DFT (LDA) predicts that a film, in (001) orientation, of scandium arsenide (about 14 Å thick, with titanium in place of the outermost scandium) has a density of states within about 0.2 eV of the Fermi energy of 0.588 states/eV per atom.

DFT-PBEsol gives Al on the Co site in CoMoVTi (space group P4mm, No. 99) (1 out of 8) a density of states within about 0.4 eV of the Fermi energy of 0.979 states/eV per atom, a spin polarisation near the Fermi level of 3.76 %, a cell spin magnetic moment of 1.84 μB and a maximum spin magnetic moment on a single atom of 0.612 μB.

DFT-r2SCAN gives the (0001) facet of D019 InNi<sub>3</sub> (6.2 Å thick film) an E<sub>surf</sub> of 1.59 J m-2.

DFT-PBEsol predicts that the (11-20) facet of Cu<sub>3</sub>YP<sub>2</sub> (space group P-3m1, No. 164) (7.9 Å thick film) has a density of states within about 0.2 eV of the Fermi energy of 0.125 states/eV per atom.

rev-vdW-DF2 gives the (010) facet of Sc<sub>4</sub>S<sub>5</sub>Se (space group C2/m, No. 12) (7.4 Å thick film) a theoretical E<sub>g</sub> of 1.46 eV.

DFT-PBEsol gives Pb on the Sb site in VTi<sub>6</sub>Sb<sub>2</sub> (space group P-62m, No. 189) (1 out of 6) a density of states within about 0.4 eV of the Fermi energy of 1.030 states/eV per atom.

DFT-PBEsol gives Ga2B4AsSb5 (space group Pmm2) a ΔE<sub>f</sub> of 0.29 eV per atom.

DFT-PBEsol predicts that Cd on the vanadium site in A15 AuV<sub>3</sub> (space group Pm-3n, No. 223) (1 out of 24) has a density of states within about 0.4 eV of the Fermi energy of 1.288 states/eV per atom.

DFT-HSE06 predicts that a film, in (11-20) orientation, of InAu<sub>2</sub>Y (slab thickness of about 9 Å, indexed in the ordered cell, Au atoms nearest the surface replaced with Pt) has a theoretical E<sub>g</sub> of 0.00 eV.

DFT-HSE06 gives the (11-20) facet of TlAgO<sub>2</sub> (space group R-3m, No. 166) (5.1 Å thick film) (remark: doubtful: this k-mesh is coarse for a metal) a VBM depth below vacuum of 5.96 eV.

DFT-HSE06 predicts that Rb on the Cs site in YbCsCl<sub>3</sub> (space group R-3m, No. 166) (1 out of 7) (remark: doubtful: it includes the strain energy of another functional's geometry) has a ΔE<sub>sub</sub> of 0.25 eV.

DFT-HSE06 predicts that the (100) surface of ZnTa2O6 (space group P42/mnm) (4.7 Å film) has a VBM depth below vacuum of 8.74 eV.

r2SCAN+SOC gives a neutral Al vacancy in Al<sub>6</sub>GaBN<sub>8</sub> (space group F-43m, No. 216) (supercell of 32 atoms) a cell spin magnetic moment of 3 μB, a maximum spin magnetic moment on a single atom of 0.554 μB and a maximum absolute m<sub>orb</sub> over all atomic sites of 0.000 μB.

DFT-HSE06 predicts that ZnRhHfSc (space group F-43m, No. 216) has a density of states within about 0.4 eV of the Fermi energy of 0.424 states/eV per atom.

MS1 predicts that the (11-20) surface of RbNaPb2As2 (space group P3m1) (8.5 Å film) has an electron affinity (EA) of 2.91 eV.

OFR2 predicts that Sn<sub>3</sub>Ti<sub>6</sub>ZrSi (space group R3m, No. 160) has a V/N of 18.1 Å^3/atom.

DFT (LDA) gives a two-dimensional structure of MoTiSe<sub>4</sub> (space group Cm, No. 8) (thickness 1 layer) a work function of 5.69 eV.

DFT-r2SCAN gives Ge on the vanadium site in aluminium vanadate (space group F-43m, No. 216) (1 out of 4) a cell spin magnetic moment of 1 μB and a maximum spin magnetic moment on a single atom of 0.146 μB.

DFT-r2SCAN predicts that a two-dimensional structure of platinum(IV) sulfide has an electron affinity (EA) of 4.60 eV.

r2SCAN+D3(BJ) gives the (100) facet of K2NiF4-type C2S (5.3 Å thick film) an electron affinity (EA) of 1.44 eV.

TPSS gives Sb<sub>4</sub>S<sub>3</sub>Te<sub>3</sub> (space group P2/m, No. 10) (remark: doubtful: it includes the strain energy of another functional's geometry) a ΔE<sub>f</sub> of -0.14 eV per atom.

DFT-HSE06 predicts that N on the C site (site 3 of 8) in Ta<sub>3</sub>Si<sub>5</sub>C<sub>8</sub> (space group P3m1, No. 156) (dopant: N, 12.5%) has a density of states within about 0.4 eV of the Fermi energy of 0.234 states/eV per atom.

DFT-HSE06 predicts that SnSi3S6 (space group R3) has a direction-averaged hole mass m<sub>h</sub> (harmonic mean) of 0.695 m_0.

HSEsol gives the (10-10) surface of Y3PdAl3Si2 (space group P-62m) (17.8 Å film) (remark: doubtful: it includes the strain energy of another functional's geometry) an E<sub>surf</sub> of 1.37 J m-2.

DFT-r2SCAN gives the (110) facet of Au<sub>5</sub>Ta (space group P4/mmm, No. 123) (6.2 Å thick film) an E<sub>surf</sub> of 1.36 J m-2.

DFT-r2SCAN predicts that WRu3Ge4 (space group R3) has a density of states within about 0.4 eV of the Fermi energy of 0.579 states/eV per atom.

r2SCAN+rVV10+SOC gives Ca<sub>4</sub>N<sub>2</sub>BrI (space group R-3m, No. 166) an average electron effective mass of 0.58 m_0.

DFT-HSE06 predicts that a (100) film of ScPd5Ag2 (about 8 Å thick ({110} on the underlying tetragonal axes), with Au for the outermost Ag) has a theoretical E<sub>g</sub> of 0.00 eV.

DFT-HSE06 predicts that the (110) facet of RuBa<sub>2</sub>NaO<sub>6</sub> (space group Fm-3m, No. 225) (8.7 Å thick film) has a VBM depth below vacuum of 5.83 eV.

DFT-HSE06 gives a neutral interstitial N atom (N_{i}) in Mn1 Ni4 P3 Y2 (space group P-4m2, #115) (40-atom cell) a density of states within about 0.4 eV of the Fermi energy of 0.339 states/eV per atom, a spin polarisation near the Fermi level of 0.60 %, a cell spin magnetic moment of 18.6 μB and a maximum spin magnetic moment on a single atom of 4.039 μB.

DFT-r2SCAN predicts that Ti2MoNi (space group P4/mmm) has a lattice parameter along the a axis of 3.111 angstrom, a c-axis length of 6.024 angstrom, a ρ of 7.130 g/cm3, a mean distance to the closest neighbouring atom of 2.662 angstrom and an average bond length from Ni to its 8 closest atoms of 2.659 angstrom.

DFT-r2SCAN predicts that the (110) facet of pyroxene-type iron metagermanate (13.0 Å thick film) has a work function of 4.43 eV.